rutile (TiO2) | GGA-PBE | hole effective mass (harmonic mean over directions): 3.256 mₑ | polycrystalline shear modulus in the Voigt-Reuss-Hill approximation: 109.1 GPa | VRH Young's modulus: 278.4 GPa | elastic constant C11: 258.0 GPa | elastic constant C12: 169.0 GPa; vs measured: shear modulus 111.5 GPa (polycrystal, 298 K, density 4250 kg/m3, read from graph), Young's modulus 283 GPa (rutile, ceramic), C11 271.4 GPa (rutile, single crystal, 298 K, adiabatic), C12 173.3 GPa (rutile, single crystal); TiO2 (anatase, I41/amd): hole mass 0.8 m_e
PbCl2, sheet, same cell size and shape as PbBr2 | optB88-vdW | hole effective mass (harmonic mean over directions): 1.773 mₑ
Nb2TaK3O9 (space group Amm2), +4.5% (100) biaxial strain, out-of-plane dimension fixed | GGA-PBEsol (remark: doubtful) | hole effective mass (harmonic mean over directions): 1.749 mₑ
InBN2 (space group Pmm2) | r²SCAN+rVV10 (remark: doubtful) | hole effective mass (harmonic mean over directions): 0.383 mₑ
ZnMg6O7 (space group C2/m), +1% (100) biaxial strain, out-of-plane dimension fixed | GGA-PBEsol | hole effective mass (harmonic mean over directions): 1.342 mₑ | E_strain: 2.129 meV atom⁻¹ | average in-plane stress (tensile positive): 3.967 GPa
In4Al3P3As4 (space group R3m), -1% biaxial strain in the (0001) plane | GGA-PBEsol | hole effective mass (harmonic mean over directions): 0.147 mₑ | E_strain: 2.238 meV atom⁻¹ | average in-plane stress (tensile positive): -1.452 GPa
chalcopyrite ZnSiP2 | r²SCAN | hole effective mass (harmonic mean over directions): 0.281 mₑ | polycrystalline shear modulus in the Voigt-Reuss-Hill approximation: 59.93 GPa | VRH Young's modulus: 148.2 GPa | elastic constant C11: 149.4 GPa | elastic constant C12: 62.30 GPa; vs measured: hole mass 0.4 m_e
In3Al3P4As2 (space group Cm), -0.8% biaxial strain in the (010) plane | PBEsol+D3 | hole effective mass (harmonic mean over directions): 0.267 mₑ
Ga8PAs7 (space group Cm), [001]–[010] shear strain: +1.8% | PBE+D3(BJ) (remark: doubtful: the gap is so narrow that the bands may be inverted) | hole effective mass (harmonic mean over directions): 0.049 mₑ
LiSbSe2 (space group Cm) | GGA-PBE (remark: doubtful: the gap is so narrow that the bands may be inverted) | hole effective mass (harmonic mean over directions): 0.082 mₑ
LuF3 (space group P-3c1), uniaxial [0001] strain of +3.6%, laterally clamped | PBE+D3 | hole effective mass (harmonic mean over directions): 3.207 mₑ
PbHfSr2O6 (space group P4/mmm) | GGA-PBEsol (remark: doubtful) | hole effective mass (harmonic mean over directions): 1.181 mₑ
Sn2Hf2S7Se (space group Cm), +1% equibiaxial strain in (001) | GGA-PBEsol (remark: doubtful: the gap is so narrow that the bands may be inverted) | hole effective mass (harmonic mean over directions): 0.488 mₑ
Sn5HfN8 (space group I-4) | r²SCAN | hole effective mass (harmonic mean over directions): 0.547 mₑ
Al2TlKH8 (space group Cmmm) | vdW-DF-cx (remark: doubtful) | hole effective mass (harmonic mean over directions): 0.666 mₑ
TiGeSi2N4O2 (space group P1), uniaxially strained by +1% along [010] | GGA-PBEsol (remark: doubtful) | hole effective mass (harmonic mean over directions): 2.968 mₑ